1. Cu3SbSe4 [P-43m], V_Sb^{0}, 32-atom supercell, elemental reference states: r2SCAN+rVV10 defect formation energy 2.00 eV
2. NiCu4Al2 [R3m]: EAM (force field) (remark: without LO-TO splitting) top optical phonon 278 cm-1
3. CrIr [P-6m2], (11-20)-oriented surface, 6.6 Å thick film: DFT (r2SCAN) calculated band gap 0.00 eV
4. ordered AlAs0.625Sb0.375 [P1], Te_Sb (site 3 of 3), 1/6 substitution: DFT (r2SCAN) lattice constant a 4.177 Å, lattice constant b 9.217 Å, lattice constant c 10.96 Å, mean distance from the doped site to its 4 nearest neighbours 2.723 Å, change in volume per atom -0.110 %
5. Sc3Cd2InO8 [Cm], neutral Li interstitial, 28-atom cell: hybrid DFT (HSE06) calculated widest gap near the Fermi level 2.926 eV, calculated gap between filled and empty levels 0.000 eV
6. Mo4SSe6Te [P3m1], Se_i^{0}, 48-atom supercell, elemental reference states: r2SCAN+D3(BJ) (remark: doubtful: the cells may differ in a second way, such as a distortion that only some of them made, so their differences needn't come from the stated change) defect formation energy 2.28 eV
7. HfTi2Al2, thin (100)-oriented layer, ≈7-Å-thick layer with the outermost Al substituted by Mg, indices in the ordered crystal's lattice basis: MS1 calculated band gap 0.00 eV
8. MgScRhPt [P-42m]: DFT (r2SCAN) volume 16.0 Å³/atom